r2SCAN+rVV10 run on otherwise clean 2×1-reconstructed Si(001) under an in-plane strain of −3.0%, reaction SiH2Cl* → SiHCl* + H* (decomposition of an adsorbed fragment; the group's H moves to a surface Si atom that is two bonds from its site, and its Si atom bonds to a surface Si atom that is two bonds from its site) at the two atoms of one dimer (Si-SiH2Cl and Si-Cl), in-plane supercell area 2.22 nm² (remark: the saddle may be that of another motion) finished: d(H–Si) at the TS (bond formed) = 1.51 Å, d(Si–Si) at the TS (bond formed) = 4.52 Å, d(Si–H) at the TS (bond cleaved) = 3.17 Å, lower bound on the TS imaginary frequency = 24 1/cm
r2SCAN+rVV10 run on 4H-polytype SiC(0001) otherwise covered by H, reaction NH2* → NH* + H* (decomposition of an adsorbed fragment; the group's H moves to a surface Si atom that is two bonds from its site) at two neighbouring top atoms (Si-NH2 and bare Si), in-plane supercell area 0.98 nm² finished: d(H–Si) at the TS (bond formed) = 1.67 Å, d(N–H) at the TS (bond cleaved) = 1.63 Å, lower bound on the TS imaginary frequency = 1356 1/cm